Simulation summary

We ran r2SCAN on VP2 (space group No. 12) and found that its energy of formation is -0.7 eV per atom.